{"compound": "LuFe6Ga6", "space_group": "Immm", "method": "GGA-PBE", "formation energy from the elements [eV per atom]": -0.3}
{"compound": "FeNi2O4", "space_group": "Fd-3m", "system": "-1.5% (001) biaxial strain", "method": "GGA-PBEsol", "remark": "doubtful", "ρ [g cm⁻³]": 6.226, "mean nearest-neighbour distance [Å]": 1.829, "shortest Ni nearest-neighbour distance [Å]": 1.952, "longest Ni bond length in the first coordination shell [Å]": 1.985, "out-of-plane strain normal to (001) [%]": 2.318}
{"compound": "NaTi3Se6", "space_group": "P-3m1", "method": "DFT-LDA", "formation energy from the elements [eV per atom]": -1.2}
{"compound": "MnCoPt3Ni3", "space_group": "P-4m2", "method": "PET-OMat-S (machine-learned potential)", "single-crystal elastic constant C44 [GPa]": 109.3}
{"compound": "Mg3ZnS4", "space_group": "Pm-3m", "system": "-0.75% biaxial strain in the (001) plane", "method": "GGA-PBE", "remark": "without LO-TO splitting", "maximum zone-center phonon frequency (no LO-TO splitting) [cm-1]": 318}
{"compound": "Ni2AlAs", "space_group": "Pmc21", "method": "GGA-PBEsol", "V/N [Å^3/atom]": 13}
{"compound": "ordered In0.25Al0.5Ga0.25P0.25As0.75", "space_group": "Pm", "system": "+0.5% (001) biaxial strain", "method": "MS2", "ΔE vs. the undeformed cell [meV/atom]": 0.553, "average in-plane stress (σxx + σyy)/2 (tensile > 0) [GPa]": 0.761}
{"compound": "CuNbO3", "space_group": "R3c", "method": "r²SCAN", "conduction-band effective mass [m0]": 0.73}
{"compound": "Hg6PAs3", "space_group": "R-3m", "system": "on the lattice of Cd6PAs3", "method": "HSE03", "calculated band gap [eV]": 0.0}
{"compound": "TiFe5O8", "space_group": "R-3m", "method": "PBE+U", "formation energy from the elements [eV per atom]": -2.0}
{"compound": "Mn3RhN", "space_group": "Pm-3m", "system": "at 12 GPa", "method": "DFT-LDA", "density of states within about 0.2 eV of the Fermi energy [states/eV per atom]": 1.169}
{"compound": "HfMoN2", "space_group": "P-6m2", "method": "PET-OMAD-S (machine-learned potential)", "min. optical phonon freq. at Γ (imag. as negative) [cm-1]": 122.2}
{"compound": "ordered W0.25Mo0.75Te2", "space_group": "P-6m2", "system": "-2.4% (0001) biaxial strain", "method": "rev-vdW-DF2", "a [Å]": 3.450, "c-axis lattice parameter [Å]": 28.51, "ρ [g cm⁻³]": 8.437, "mean nearest-neighbour distance [Å]": 2.719, "shortest W nearest-neighbour distance [Å]": 2.724, "longest W bond length in the first coordination shell [Å]": 2.724}
{"compound": "ScCo4Al8", "space_group": "I4/mmm", "system": "+0.8% (110) biaxial strain", "method": "PET-OMat-S (machine-learned potential)", "V/N [Å^3/atom]": 14}
{"compound": "CoAg3", "space_group": "P-6m2", "system": "+2% (0001) biaxial strain", "method": "RPBE", "calculated band gap [eV]": 0.0}
{"compound": "La3ScO6", "space_group": "R-3", "system": "-1.5% (11-20) biaxial strain", "method": "GGA-PBE", "calculated direct band gap [eV]": 4.114}